DFT results

- [Ga(C6H4O2)3]³⁻ trianion in the aqueous phase, octahedral, singlet, ligand bound by 6 phenolic O; ligand, in any protonation state: catecholate: B3LYP-D4/C-PCM with 12 explicit outer waters mean bond length from Ga to the ligand's phenolic O 2.000 Å, number of hydrogen bonds donated to the outer waters 0.00, number of hydrogen bonds accepted from the outer waters 8
- rocksalt magnesium oxide, H interstitial paired with F substituting for O (H_{i}–F_{O}), charge 0, C3v symmetry, local vibrational mode: the 2nd highest of 2: RPBE at r2SCAN's lattice harmonic wavenumber 1339 cm-1
- alpha-Al2O3 in R-3c, vacancy of O next to a vacancy of O, net spin 0 μB at charge +2 and 1 μB at charge +1: DFT-HSE06 (remark: such energies were too low in their lab check) vertical emission energy if radiative (electron capture at charge +2) 3.22 eV, vertical photoionization energy (electron release from charge +1) 5.48 eV, vertical emission energy if radiative (hole capture at charge +1) 2.63 eV, vertical photoionization energy (hole release from charge +2) 4.89 eV
- complex of a Ga vacancy and added H near the a-HfO2/a-InGaZnO4 heterointerface, 1.0 Å into the amorphous InGaZnO4 from interface 1: DFT-r2SCAN (remark: one site in one model; the defect moves or rebonds away from this site; not checked against measurements) binding energy (positive if bound) relative to a free H atom (charge -2 before and after) 4.82 eV
- amorphous 10:1:1 indium-gallium-zinc oxide, O atom (bonded to 3 In and 1 Ga; 2.51 Å from the defect) at interstitial H (charge -1; as H on metal; nearest metals In at 1.7 Å, In at 2.0 Å, In at 3.1 Å, In at 3.5 Å and Ga at 3.7 Å): DFT-r2SCAN (remark: not checked against measurements; a learned potential made the glass; usually not the lowest form at this charge; without the cell's charged background, about 0.2 eV higher per unit of positive charge; with the core hole its sign may differ) initial-state O 1s binding-energy shift (relative to its element's mean in the defect-free film) -0.14 eV, initial-state O 1s binding-energy shift (relative to the same atom without the defect) -0.09 eV
- zincblende zinc sulphide in No. 216, interstitial Na (Na_{i}) diffusion, path: the lowest for long-range travel, charge +1: DFT-r2SCAN (remark: not checked against measurements) migration barrier at a hydrostatic volume change of -1.5% 1.038 eV, migration barrier at a hydrostatic volume change of +1.5% 0.919 eV, migration barrier at -2% biaxial strain in the (001) plane in the most favourable orientation 1.004 eV, migration barrier at +2% biaxial strain in the (001) plane in the most favourable orientation 0.863 eV, migration barrier at -1% strain under uniaxial stress along [110] in the most favourable orientation 0.958 eV, migration barrier at +1% strain under uniaxial stress along [110] in the most favourable orientation 0.909 eV
- the reaction Ti(CH3CH(CH3)O)4* → Ti(CH3CH(CH3)O)3* + CH3CH(CH3)O* on Si/Ti-terminated C54-TiSi2(131) (axes a < b < c): optB88-vdW//rev-vdW-DF2 (remark: this method puts whole depositions too far uphill) reaction energy (each species adsorbed separately) -1.36 eV
- elementary step Ir(acac)(CO)2* → Ir(CH3C(O)CC(CH3)O)(CO)2* + H* on CO-precovered Ir(211) (7.7 CO/nm²), 1.82 nm² cell, acac: acetylacetonate: harmonic transition-state theory on RPBE//rev-vdW-DF2 (remark: the barrier may be far too high, as the path may not begin at the reactant's lowest pose; may be too fast, as any rise to the separated fragments isn't counted) log10 of the reaction probability per collision from the gas (300 °C, if the layer doesn't block it) -28.5
- amorphous indium gallium oxide with an atomic In:Ga ratio of 1:5, Ga atom (neighbours O at 1.82, 1.84 and 1.87 Å; H at 1.58 Å; nearest metal Ga at 3.02 Å; 1.58 Å from the defect) at an O vacancy holding one H (charge +1; as H on metal; the missing O was bonded to 3 Ga; nearest metals Ga at 1.5 Å, Ga at 1.9 Å, Ga at 3.4 Å, Ga at 3.6 Å and Ga at 3.6 Å): DFT-r2SCAN (remark: such values missed their lab check; a learned potential made the glass; includes a lasting rearrangement of the glass) quadrupole coupling C_Q of ⁷¹Ga -15.8 MHz, field-gradient asymmetry η 0.62
- amorphous Ga2O3, metal with a share of the trapped electrons at an O vacancy holding one H (charge -1; with two electrons trapped on metals): HSE06 on r2SCAN geometries (remark: such values missed their lab check; a learned potential made the glass; some sites aren't minima in HSE06; some sites include a lasting rearrangement of the glass) size of the quadrupole coupling C_Q of ⁷¹Ga (mean over the 4 sites where it's bonded to 3 O and 1 H) 29.1 MHz, size of the quadrupole coupling C_Q of ⁷¹Ga (mean over the 8 sites where it's bonded to 4 O) 24.3 MHz
- interstitial F near the interface of amorphous Al2O3 on amorphous InGaZn4O7, 0.1 Å into the amorphous Al2O3 from interface 1, bonded to 1 Al + 1 Zn at charge +1, bonded to 2 Al at charge -1: HISS (remark: one site in one model; includes a wider rearrangement of the stack; involves a charge at which the stack's own anions bond to each other; the defect moves or rebonds away from this site; not converged with the cell's size; the same calculation in HSE06 missed its lab check) effective correlation energy U (charge 0) -0.41 eV
- zinc-blende Al0.75Sc0.25N co-doped with 4.17% Ca on the cation sublattice and 4.17% O on the anion sublattice, stress-free, one quasi-random Al34Sc12Ca2N46O2 cell: r2SCAN+rVV10 (remark: not checked against measurements) lattice constant a 4.520 Å
- amorphous indium zinc oxide with an atomic In:Zn ratio of 1:5, O atom (neighbours Zn at 1.97 Å (which has 3 O), Zn at 1.97 Å (4 O), In at 2.21 Å (6 O), Zn at 2.23 Å (5 O); 3.24 Å from the defect) at an O vacancy with one H 2.1 Å away (charge 0; as H on metal; the missing O was bonded to 4 Zn; the metals nearest to the vacant site are Zn at 1.9 Å, Zn at 2.0 Å, Zn at 2.1 Å, Zn at 2.4 Å and Zn at 2.7 Å): LAK on r2SCAN geometries (remark: not checked against measurements; a learned potential made the glass; it may ionize in a larger cell; this form is never the stable one in HSE06) isotropic ¹⁷O hyperfine coupling -35.4 MHz, principal ¹⁷O hyperfine value (smallest in size) -29.1 MHz, principal ¹⁷O hyperfine value (middle in size) -29.3 MHz, principal ¹⁷O hyperfine value (largest in size) -47.7 MHz
- adsorbed CH4 on a bare monoclinic ZrO2 (001) surface, coverage 0.93 per nm², intact: r2SCAN+rVV10 (remark: the surface is metastable, as it has a lower form) adsorption energy (negative if bound) -0.27 eV
- F diffusion along the coincidence interface of W(001) with TiN(001), matched at 8:9 surface cells, rotated by 45°, TiN strained by -0.2% and -0.2%: DFT-r2SCAN (remark: this method missed its lab check; an idealized interface) migration barrier of the pair of substitutional F and a vacancy on W sites (along [010]) 3.54 eV, migration barrier of the pair of substitutional F and a vacancy on W sites (along [-100]) 3.54 eV, migration barrier of the interstitial F (along [010]) 2.21 eV, migration barrier of the interstitial F (along [-100]) 2.21 eV
- hydroxylated α-cristobalite SiO2(101) (single silanols, 4.9 OH/nm²), band of the bend of OH bonded to Si (mixed with the Si-O stretch of OH bonded to Si; motion of the slab's own bonds; one mode per cell) at the reacting site before the step O-H* + HfCp(NMe2)3 → O-Hf(NMe2)3* + CpH, 1.6 nm² cell: rev-vdW-DF2 (remark: not checked against measurements) infrared intensity (per cell, field normal to the surface) 11 km/mol
- amorphous 5:1:3 indium-gallium-zinc oxide, 13 O atoms (those within 4 Å of the defect) at interstitial H (charge -1; as H on metal; nearest metals Zn at 1.7 Å, Zn at 1.9 Å, In at 2.3 Å, Ga at 2.4 Å and Zn at 3.1 Å): DFT-r2SCAN (remark: not checked against measurements; a learned potential made the glass; usually not the lowest form at this charge; without the cell's charged background, about 0.2 eV higher per unit of positive charge) mean initial-state O 1s binding-energy shift (relative to the same atoms without the defect) -0.01 eV
- the reaction NiCp(NO)* → Ni(NO)* + (Cp)* on Al/Ni-terminated NiAl(110) precovered with 3.0 (Cp) per nm², 1.64 nm² cell: RPBE//rev-vdW-DF2 (remark: a lower path may have been missed; only an estimate, as no saddle converged) energy of the transition state relative to the gas-phase reactant 2.36 eV
- Si2N2O (disilicon dinitride oxide) in No. 36, O antisite on the N site paired with B substituting for Si (O_{N}–B_{Si}), charge -1, spin 1/2, about C1 symmetry, nucleus: B with 1 O at 1.44 Å, 2 N at 1.54 Å and 1 Si at 2.27 Å, part of the defect and with the most spin: DD-PBE0 on HSE06 geometries (remark: this charge is never the stable one) isotropic ¹¹B hyperfine coupling a 130 MHz, axial ¹¹B hyperfine coupling b (A∥ = a + 2b) 33.7 MHz, quadrupole coupling eQVzz/h of ¹¹B -0.27 MHz, net spin on the atom (in its Voronoi cell) 0.505 electrons
- a-SiO_x with x = 1.5 (simulation cell: Si44O66), one triplet O2 molecule, at one cell's lowest site, centred 2.99 Å from the nearest atom of the undisturbed glass, closest contact O to O 2.93 Å: r2SCAN on r2SCAN+rVV10 geometries (remark: not checked against measurements; the glass is a bond-switching model; the search can miss sites where the gas takes an electron or reacts) solution energy (from the free gas, negative if bound) -0.10 eV
- O_i defect in amorphous In-Ga-Zn oxide, cation ratio In:Ga:Zn = 1:1:2, at a site where it rests at charge 0 as a peroxide ion, with O bonded to Zn at 1.97 Å, In at 2.17 Å, and O bonded to Zn at 2.06 Å, Zn at 2.06 Å, Zn at 2.41 Å, Fermi level at the conduction band minimum, against ½O2: HISS (remark: a learned potential made the glass; not checked against measurements, and a related check on crystals missed; one site in one model) formation energy (charge 0) 0.84 eV, formation energy (charge -2) -1.67 eV
- amorphous indium zinc oxide with an atomic In:Zn ratio of 5:1, O atom (neighbours In at 2.10 Å (which has 6 O), In at 2.11 Å (5 O), In at 2.14 Å (6 O); 2.56 Å from the defect) at an O vacancy holding two H (charge 0; as two H on metals; the missing O was bonded to 3 In; nearest metals In at 2.0 Å, In at 2.3 Å, In at 2.5 Å, Zn at 2.9 Å and In at 3.4 Å): r2SCAN ΔSCF (remark: not checked against measurements; a learned potential made the glass) core-level O 1s binding-energy shift (relative to its element's mean in the defect-free film) -0.82 eV
- the aqueous cleavage of the Si-N bond of SiF3-NHSi(CH3)3 (a cluster model of SiCN) by OH⁻, 3 further explicit waters, etchant at 1 mol/L, associative path: PBE0-D3(BJ)/SMD//B3LYP-D4 (remark: this method missed its lab check) Gibbs energy of the reactant complex relative to the separated reactants (25 °C) 27.4 kJ/mol, Gibbs energy of the first transition state relative to the separated reactants (Si-O forms and H transfer, 25 °C) 35.8 kJ/mol, Gibbs energy of the first intermediate relative to the separated reactants (adduct, 25 °C) -54.4 kJ/mol, Gibbs energy of the second transition state relative to the separated reactants (H transfer, 25 °C) -12.2 kJ/mol, Gibbs energy of the second intermediate relative to the separated reactants (adduct, 25 °C) -17.9 kJ/mol, Gibbs energy of the third intermediate relative to the separated reactants (adduct, 25 °C) -33.0 kJ/mol
- zinc-blende SiGe in F-43m, Ni on Si's site, an ordered alloy, charge -2, spin 1, about C3v symmetry, nucleus: Ni with 4 Ge at 2.33 Å, part of the defect and with the most spin: r2SCAN on HSE06 geometries (remark: transition-metal guests' couplings missed their lab check; the orbital term is left out, and may be large) axial ⁶¹Ni hyperfine coupling b (A∥ = a + 2b) 11.5 MHz